4H-silicon carbide, S(C)–Cᵢ center, at the k site of the C sublattice, magnetization 1 μB (charge state +3) and 0 μB (charge state +2), metastable geometry in charge state +2 / HISS (remark: the pair isn't bound at some charges; such values missed their lab check) / ΔE_rel at q = +3, initial geometry q = +2: 0.88 eV / Huang–Rhys factor for lattice relaxation after the charge-state change +2 → +3, evaluated in charge state +3: 22 / effective vibrational energy ħΩ of the charge +3 state along the +3/+2 configuration coordinate: 38 meV / ΔE_rel at q = +2, initial geometry q = +3: 0.67 eV / Huang–Rhys factor for lattice relaxation after the charge-state change +3 → +2, evaluated in charge state +2: 12 / effective vibrational energy ħΩ of the charge +2 state along the +3/+2 configuration coordinate: 50 meV